With r2SCAN meta-GGA, we obtain for the (170) surface of LaFeGeSi (Cmcm) a surface energy σ of 1.12 J/m².

Calculations on the (0001) surface plane of wurtzite manganous oxide with r2SCAN meta-GGA (remark: may be polar) yield a surface energy σ of 1.32 J/m².

Calculations on the (100) surface of NbWO4 (P21) with r2SCAN meta-GGA yield a surface energy σ of 1.41 J/m².

Calculations on the (12-30) surface plane of Nb₃Te₄ (#176) with r2SCAN+rVV10 yield a surface energy σ of 0.78 J/m².

Calculations on the (116) surface plane of ScHg₂Sn (#139) with r2SCAN+rVV10 yield a surface energy σ of 0.75 J/m².

With r2SCAN meta-GGA, we obtain for the (01-11) surface plane of Ti₄Al₂N (#164) a surface energy σ of 1.79 J/m².

With r2SCAN+U, we obtain for the (310) surface of BaCu2Ni2F12 (Pn-3) (remark: may be polar) a surface energy σ of 0.64 J/m².

With r2SCAN meta-GGA, we obtain for the (21-30) surface plane of ordered Mg₀.₇₅Zn₀.₂₅O (#187) a surface energy σ of 1.30 J/m².

Calculations on the (10-14) surface plane of barium orthoborate (#167) with r2SCAN meta-GGA yield a surface energy σ of 0.55 J/m².

Calculations on the (102) surface of Hf2TaFe8Al (P-4m2) with r2SCAN meta-GGA yield a surface energy σ of 2.64 J/m².

Calculations on the (100) surface plane of Cs₂Sn₂Se₃ (#198) with r2SCAN meta-GGA yield a surface energy σ of 0.10 J/m².

With r2SCAN meta-GGA, we obtain for the (100) surface plane of AgSnF₅·H₂O (#7) a surface energy σ of 0.15 J/m².

With r2SCAN+rVV10, we obtain for the (112) surface plane of Ba₄P₂S (#122) a surface energy σ of 0.68 J/m².

With r2SCAN meta-GGA, we obtain for the (100) surface plane of Na₄Ba₈IBr₃O₂₄ (#221) a surface energy σ of 0.85 J/m².

Calculations on the (111) surface plane of Ca₅Fe₆O₁₄ (#36) with r2SCAN meta-GGA (remark: perhaps lowered by a distortion) yield a surface energy σ of 1.12 J/m².

Calculations on the (11-2) surface plane of copper(I) orthovanadate (#15) with r2SCAN meta-GGA yield a surface energy σ of 0.52 J/m².

Calculations on the (110) surface plane of MnFe₂Al₂ (#107) with r2SCAN meta-GGA yield a surface energy σ of 1.74 J/m².

With r2SCAN+rVV10, we obtain for the (10-1) surface of SnGeTe2 (Pm) a surface energy σ of 0.38 J/m².

Calculations on the (123) surface plane of RbTlBr₄ (#88) with r2SCAN+rVV10 yield a surface energy σ of 0.19 J/m².

With r2SCAN+rVV10, we obtain for the (60-1) surface plane of C₉S (#12) a surface energy σ of 0.20 J/m².

With r2SCAN meta-GGA, we obtain for the (111) surface of La4CuO7 (C2/m) a surface energy σ of 0.85 J/m².

With r2SCAN meta-GGA, we obtain for the (001) surface of NaMn3AlO8 (P21) a surface energy σ of 0.95 J/m².

With r2SCAN meta-GGA, we obtain for the (001) surface plane of sodium tetrahydridogallate (#63) a surface energy σ of 0.13 J/m².

With r2SCAN meta-GGA, we obtain for the (11-1) surface of CeCuSe2 (P21/c) a surface energy σ of 0.42 J/m².